DFT results

Al4N3P (space group P-6m2)
functional: revPBE+D3(BJ)
hole effective mass (harmonic mean over directions): 0.127 m₀